Simulation summary

Task: estimate the TASK on r²SCAN+rVV10 geometries result for a short-circuited RuO2(100)/Hf0.5Zr0.5O2(001)/RuO2(100) capacitor with a polar Pca2_1 film and O-terminated electrodes (8 cation planes thick, ordered alloy, rutile RuO2 strained to fit the film, abrupt single-domain model, polarization counted from cubic fluorite, with 1/2 O added for each outermost cation at its top interface, at the bottom electrode) (remark: the same calculation in r2SCAN+rVV10 missed its lab check; sensitive to spin; includes any change in the interface's bonding).
Answer: Φn(P away from electrode) − Φn(P toward electrode) 1.56 eV

Task: estimate the PBEsol on r²SCAN+rVV10 geometries result for ferroelectric orthorhombic (Pca2_1) Hf0.5Zr0.5O2(001) sandwiched between short-circuited Si-terminated CoSi2(001) electrodes (8 cation planes thick, ordered alloy, fluorite-type CoSi2 strained to fit the film, abrupt single-domain model, polarization counted from cubic fluorite, with 1/2 H added for each outermost cation at its top interface, at the bottom electrode) (remark: the same calculation in r2SCAN+rVV10 missed its lab check; the electrode is strained by up to 5.1%; includes any change in the interface's bonding).
Answer: Φn(P away from electrode) − Φn(P toward electrode) -0.08 eV

Q: What does LDA on r²SCAN+rVV10 geometries give for a ferroelectric o-phase (Pca21) ZrO2 (111) layer between two grounded Ru (0001) contacts (10 cation planes thick, hcp Ru strained to fit the film, abrupt single-domain model, polarization counted from cubic fluorite) (remark: the same calculation in r2SCAN+rVV10 missed its lab check; includes any change in the interface's bonding)?
A: The Φn(P away from electrode) − Φn(P toward electrode) is -0.22 eV.

Q: What does r²SCAN+rVV10 give for a short-circuited TiN(111)/Hf0.5Zr0.5O2(001)/TiN(111) capacitor with a polar Pca2_1 film and Ti-terminated electrodes (8 cation planes thick, ordered alloy, rock-salt TiN strained to fit the film, abrupt single-domain model, polarization counted from cubic fluorite, with W in place of all the outermost cations and 1 O added for each outermost cation at its top interface, at the top electrode) (remark: this method missed its lab check; sensitive to spin; includes any change in the interface's bonding)?
A: The Φn(P away from electrode) − Φn(P toward electrode) is -0.05 eV and the effective screening length λ_eff is -0.004 Å.

Task: estimate the PBEsol on r²SCAN+rVV10 geometries result for a short-circuited TaN(111)/Hf0.5Zr0.5O2(001)/TaN(111) capacitor with a polar Pca2_1 film and Ta-terminated electrodes (8 cation planes thick, ordered alloy, rock-salt TaN strained to fit the film, abrupt single-domain model, polarization counted from cubic fluorite, with 1/2 O removed for each outermost cation at its top interface, at the bottom electrode) (remark: the same calculation in r2SCAN+rVV10 missed its lab check; an electrode reconstructed; includes any change in the interface's bonding).
Answer: Φn(P away from electrode) − Φn(P toward electrode) -0.78 eV

Q: What does RPBE on r²SCAN+rVV10 geometries give for a ferroelectric o-phase (Pca21) Hf0.5Zr0.5O2 (001) layer between two grounded W (110) contacts (8 cation planes thick, ordered alloy, bcc W strained to fit the film, abrupt single-domain model, polarization counted from cubic fluorite, with 1 O removed for each outermost cation at its top interface, at the bottom electrode) (remark: the same calculation in r2SCAN+rVV10 missed its lab check; includes any change in the interface's bonding)?
A: The Φn(P away from electrode) − Φn(P toward electrode) is -0.65 eV.

Task: estimate the RPBE on r²SCAN+rVV10 geometries result for a T-phase (P4mm) PbTiO3 (001) layer between two grounded Al (001) contacts (16 cation planes thick, ending in TiO2 below and PbO above, fcc Al strained to fit the film, abrupt single-domain model, at the bottom electrode) (remark: the same calculation in r2SCAN+rVV10 missed its lab check; carriers spilled into the film in r2SCAN+rVV10, so barriers and fields reflect a pinned band edge, not the interface; an electrode reconstructed; sensitive to the k-mesh; includes any change in the interface's bonding).
Answer: Φn(P away from electrode) − Φn(P toward electrode) 0.36 eV

Task: estimate the TASK on r²SCAN+rVV10 geometries result for a short-circuited WN(0001)/Hf0.5Zr0.5O2(001)/WN(0001) capacitor with a polar Pca2_1 film and W-terminated electrodes (8 cation planes thick, ordered alloy, NiAs-type WN strained to fit the film, abrupt single-domain model, polarization counted from cubic fluorite) (remark: the same calculation in r2SCAN+rVV10 missed its lab check; the electrode is strained by up to 7.2%; sensitive to spin; includes any change in the interface's bonding).
Answer: Φn(P away from electrode) − Φn(P toward electrode) -0.16 eV

Task: estimate the PBEsol with a finer k-mesh on r²SCAN+rVV10 geometries result for a ferroelectric o-phase (Pca21) Hf0.5Zr0.5O2 (111) layer between two grounded Ru (0001) contacts (6 cation planes thick, ordered alloy, hcp Ru strained to fit the film, abrupt single-domain model, polarization counted from cubic fluorite, with Mo in place of the metal of the electrode's first plane at its top interface, at the top electrode) (remark: the same calculation in r2SCAN+rVV10 missed its lab check; includes any change in the interface's bonding).
Answer: Φn(P away from electrode) − Φn(P toward electrode) -0.11 eV

Q: What does RPBE on r²SCAN+rVV10 geometries give for a shorted capacitor of polar (Pca21) ZrO2 (001) on Ti-ended TiN(111) and under Mo(110) (8 cation planes thick, rock-salt TiN and bcc Mo strained to fit the film, abrupt single-domain model, polarization counted from cubic fluorite, at the bottom electrode) (remark: the same calculation in r2SCAN+rVV10 missed its lab check; a band edge is near the Fermi level in r2SCAN+rVV10, so carriers may spill into the film; electrons in the film probably pin an interface's barrier; includes any change in the interface's bonding)?
A: The Φn(P away from electrode) − Φn(P toward electrode) is 0.56 eV.

Q: What does spin-polarized r²SCAN+rVV10 on geometries relaxed without spin give for a shorted capacitor of wurtzite Al0.86B0.14N (0001) between N-ended WN(0001) electrodes (8 cation planes thick, ordered alloy with zigzag chains of the rarer cation, NiAs-type WN strained to fit the film, abrupt single-domain model) (remark: the same calculation in r2SCAN+rVV10 missed its lab check; the electrode is strained by up to 5.5%; an electrode reconstructed; includes any change in the interface's bonding)?
A: The Φn(P away from electrode) − Φn(P toward electrode) is -0.56 eV.

Task: estimate the PBEsol on r²SCAN+rVV10 geometries result for (0001)-oriented wurtzite Al0.67Sc0.33N between short-circuited titanium-terminated TiN(111) electrodes (8 cation planes thick, ordered alloy with zigzag chains of the rarer cation, rock-salt TiN strained to fit the film, abrupt single-domain model, with Nb in place of the metal of the electrode's first plane at its top interface, at the bottom electrode) (remark: the same calculation in r2SCAN+rVV10 missed its lab check; the electrode is strained by up to 5.6%; includes any change in the interface's bonding).
Answer: Φn(P away from electrode) − Φn(P toward electrode) -0.96 eV

Q: What does r²SCAN+rVV10 give for a shorted capacitor of tetragonal (P4mm) PbZr0.5Ti0.5O3 (001) between Pd(001) electrodes (16 cation planes thick, ending in (Zr,Ti)O2 below and PbO above, ordered alloy, fcc Pd strained to fit the film, single domain, at the bottom electrode) (remark: this method missed its lab check; sensitive to the k-mesh; sensitive to spin; an interface reacted; includes any change in the interface's bonding)?
A: The Φn(P away from electrode) − Φn(P toward electrode) is 1.26 eV and the effective screening length λ_eff is 0.069 Å.

Q: What does spin-polarized r²SCAN+rVV10 on geometries relaxed without spin give for a shorted capacitor of wurtzite Al0.67Sc0.33N (0001) between Pt(111) electrodes (8 cation planes thick, ordered alloy with zigzag chains of the rarer cation, fcc Pt strained to fit the film, abrupt single-domain model, with Ga in place of all the outermost cations at its top interface, at the bottom electrode) (remark: the same calculation in r2SCAN+rVV10 missed its lab check; includes any change in the interface's bonding)?
A: The Φn(P away from electrode) − Φn(P toward electrode) is -0.43 eV.

Task: estimate the RPBE on r²SCAN+rVV10 geometries result for a shorted Hf0.5Zr0.5O2-based FeCAP (Pca21 phase, (111) orientation) with Pt(111) electrodes (6 cation planes thick, ordered alloy, fcc Pt strained to fit the film, abrupt single-domain model, polarization counted from cubic fluorite, with Si in place of all the outermost cations at its top interface, at the top electrode) (remark: the same calculation in r2SCAN+rVV10 missed its lab check; an electrode reconstructed; rough, as the potential in the film isn't linear; includes any change in the interface's bonding).
Answer: Φn(P away from electrode) − Φn(P toward electrode) 1.63 eV

Task: estimate the LDA on r²SCAN+rVV10 geometries result for a shorted capacitor of polar (Pca21) Hf0.5Zr0.5O2 (001) between N-ended VN(111) electrodes (8 cation planes thick, ordered alloy, rock-salt VN strained to fit the film, abrupt single-domain model, polarization counted from cubic fluorite) (remark: the same calculation in r2SCAN+rVV10 missed its lab check; an electrode reconstructed; sensitive to spin; includes any change in the interface's bonding).
Answer: Φn(P away from electrode) − Φn(P toward electrode) -1.40 eV